DFT results

At the r2SCAN meta-GGA level, a neutral Pt vacancy in YRhPt2 (space group P4/mmm) (32-atom cell) shows an average outward breathing displacement of the defect's nearest neighbours of -0.028 Å and a displacement d_max of the most displaced host atom of 0.114 Å.
According to r2SCAN+rVV10, neutral V_S (site 1 of 2) in Mo3 S2 Se6 Ti1 (space group P3m1) (48 atoms per supercell) has an average outward breathing displacement of the defect's nearest neighbours of -0.014 Å and a displacement d_max of the most displaced host atom of 0.088 Å.
According to r2SCAN meta-GGA, neutral Zn_Cd (site 2 of 3) in Cd3 Mg1 O6 Zn2 (space group Pm) (24 atoms per supercell) has an average outward breathing displacement of the defect's nearest neighbours of -0.169 Å and a displacement d_max of the most displaced host atom of 0.240 Å.
At the r2SCAN meta-GGA level, a neutral Mn vacancy (next to 10 Mn and 2 Si) in Mn5Si (space group P-62m) (36-atom cell) shows an average outward breathing displacement of the defect's nearest neighbours of -0.029 Å and a displacement d_max of the most displaced host atom of 0.091 Å.
According to r2SCAN meta-GGA, neutral V_Ti in Pt5 Ru1 Ti2 (space group Pbam) (32 atoms per supercell) has an average outward breathing displacement of the defect's nearest neighbours of -0.008 Å and a displacement d_max of the most displaced host atom of 0.075 Å.
According to r2SCAN meta-GGA, neutral V_Zr in Ni2 Zn3 Zr1 (space group P6/mmm) (36 atoms per supercell) has an average outward breathing displacement of the defect's nearest neighbours of 0.015 Å and a displacement d_max of the most displaced host atom of 0.080 Å.
According to r2SCAN meta-GGA, neutral Zr_Al (site 2 of 2) in Al3 Hf12 Zr1 (space group P4/mmm) (32 atoms per supercell) has an average outward breathing displacement of the defect's nearest neighbours of 0.035 Å and a displacement d_max of the most displaced host atom of 0.082 Å.
According to r2SCAN meta-GGA, a neutral P-on-Al antisite (next to 4 Sb) in In3Al2P3Sb2 (space group Cm) (30-atom cell) has an average outward breathing displacement of the defect's nearest neighbours of 0.034 Å and a displacement d_max of the most displaced host atom of 0.093 Å.
At the r2SCAN meta-GGA level, neutral Sc_Co in Al8 Co4 Sc1 (space group I4/mmm) (26 atoms per supercell) shows an average outward breathing displacement of the defect's nearest neighbours of 0.120 Å and a displacement d_max of the most displaced host atom of 0.203 Å.
At the r2SCAN meta-GGA level, a neutral Al vacancy in Ti3Al (space group P63/mmc) (24-atom cell) shows an average outward breathing displacement of the defect's nearest neighbours of 0.022 Å and a displacement d_max of the most displaced host atom of 0.029 Å.
At the r2SCAN meta-GGA level, neutral V_Li (next to 4 Li and 4 Tl) in Li3 Tl1 (space group Fm-3m) (32 atoms per supercell) shows an average outward breathing displacement of the defect's nearest neighbours of -0.168 Å and a displacement d_max of the most displaced host atom of 0.350 Å.
At the r2SCAN meta-GGA level, a neutral Te-on-Au antisite in AuSn3Te4 (space group R3m) (32-atom cell) shows an average outward breathing displacement of the defect's nearest neighbours of 0.300 Å and a displacement d_max of the most displaced host atom of 0.347 Å.
At the r2SCAN meta-GGA level, neutral V_Zn in La1 O1 Sb1 Zn1 (space group R-3m) (32 atoms per supercell) shows an average outward breathing displacement of the defect's nearest neighbours of -0.125 Å and a displacement d_max of the most displaced host atom of 0.212 Å.
At the DFT (PBEsol) level, neutral Ge_Cr in Cr1 Ge1 Ni1 (space group Cmcm) (24 atoms per supercell) shows an average outward breathing displacement of the defect's nearest neighbours of 0.026 Å and a displacement d_max of the most displaced host atom of 0.086 Å.
According to r2SCAN+D3(BJ), neutral S_Ga in Ga2 Mg2 S5 (space group P-3m1) (36 atoms per supercell) has an average outward breathing displacement of the defect's nearest neighbours of 0.149 Å and a displacement d_max of the most displaced host atom of 0.437 Å.
At the r2SCAN meta-GGA level, neutral Ga_Pt (site 2 of 4) in Ga1 Hf2 Pt9 (space group P4/mmm) (24 atoms per supercell) shows an average outward breathing displacement of the defect's nearest neighbours of 0.005 Å and a displacement d_max of the most displaced host atom of 0.089 Å.
According to r2SCAN meta-GGA, neutral V_S (site 2 of 2) in Ag1 La5 S8 (space group I-4) (28 atoms per supercell) has an average outward breathing displacement of the defect's nearest neighbours of -0.234 Å and a displacement d_max of the most displaced host atom of 2.236 Å.
At the r2SCAN meta-GGA level, neutral V_Pd (site 3 of 4) in Ca2 Mn1 Pd9 (space group P4/mmm) (24 atoms per supercell) shows an average outward breathing displacement of the defect's nearest neighbours of 0.009 Å and a displacement d_max of the most displaced host atom of 0.027 Å.
According to r2SCAN meta-GGA, neutral V_Zn in I4 Tl2 Zn1 (space group P21) (28 atoms per supercell) has an average outward breathing displacement of the defect's nearest neighbours of -0.194 Å and a displacement d_max of the most displaced host atom of 1.012 Å.
At the r2SCAN meta-GGA level, neutral V_Sr in Mg2 Sn4 Sr1 (space group P-1) (28 atoms per supercell) shows an average outward breathing displacement of the defect's nearest neighbours of -0.045 Å and a displacement d_max of the most displaced host atom of 0.173 Å.
According to r2SCAN meta-GGA, neutral V_C (next to 3 Hf and 3 Sc) in C2 Hf1 S2 Sc3 (space group P3m1) (32 atoms per supercell) has an average outward breathing displacement of the defect's nearest neighbours of 0.083 Å and a displacement d_max of the most displaced host atom of 0.095 Å.
According to r2SCAN meta-GGA, neutral V_O in tetragonal cesium superoxide (24 atoms per supercell) has an average outward breathing displacement of the defect's nearest neighbours of -0.635 Å and a displacement d_max of the most displaced host atom of 0.635 Å.
According to r2SCAN+D3(BJ), a neutral S-on-Se antisite (next to 3 Pt) in SnPt3S4Se4 (space group P-3m1) (36-atom cell) has an average outward breathing displacement of the defect's nearest neighbours of -0.037 Å and a displacement d_max of the most displaced host atom of 0.045 Å.
At the r2SCAN meta-GGA level, neutral Co_Ir in Al3 Co1 Ir2 (space group P4/mmm) (24 atoms per supercell) shows an average outward breathing displacement of the defect's nearest neighbours of -0.026 Å and a displacement d_max of the most displaced host atom of 0.051 Å.
At the r2SCAN meta-GGA level, a neutral Fr vacancy in Fr2PdBr6 (space group Fm-3m) (36-atom cell) shows an average outward breathing displacement of the defect's nearest neighbours of 0.007 Å and a displacement d_max of the most displaced host atom of 0.025 Å.
According to r2SCAN meta-GGA, neutral V_Mo in Mo1 Pd5 (space group Cmmm) (36 atoms per supercell) has an average outward breathing displacement of the defect's nearest neighbours of 0.011 Å and a displacement d_max of the most displaced host atom of 0.068 Å.
At the r2SCAN meta-GGA level, neutral V_Zn (site 2 of 3) in ordered Mg0.25Zn0.75O (space group Cc) (32 atoms per supercell) shows an average outward breathing displacement of the defect's nearest neighbours of 0.204 Å and a displacement d_max of the most displaced host atom of 0.224 Å.
At the r2SCAN meta-GGA level, a neutral Rh vacancy in V6RhCu (space group Pm-3) (32-atom cell) shows an average outward breathing displacement of the defect's nearest neighbours of -0.046 Å and a displacement d_max of the most displaced host atom of 0.051 Å.
According to r2SCAN meta-GGA, neutral Ge_Si (next to 1 Ge and 3 Si) in ordered Sn0.25Si0.25Ge0.5 (space group P3m1) (32 atoms per supercell) has an average outward breathing displacement of the defect's nearest neighbours of 0.040 Å and a displacement d_max of the most displaced host atom of 0.041 Å.
At the r2SCAN meta-GGA level, neutral Ag_Rh in Ag1 Ba8 Rh3 (space group R-3m) (24 atoms per supercell) shows an average outward breathing displacement of the defect's nearest neighbours of 0.201 Å and a displacement d_max of the most displaced host atom of 0.224 Å.
According to r2SCAN meta-GGA, neutral V_Li in Cs1 Li1 O4 Se1 (space group F-43m) (56 atoms per supercell) has an average outward breathing displacement of the defect's nearest neighbours of 0.062 Å and a displacement d_max of the most displaced host atom of 0.256 Å.
According to r2SCAN meta-GGA, neutral v_V (site 3 of 4) in Al1 V15 (space group Pm-3m) (32 atoms per supercell) has an average outward breathing displacement of the defect's nearest neighbours of -0.149 Å and a displacement d_max of the most displaced host atom of 0.150 Å.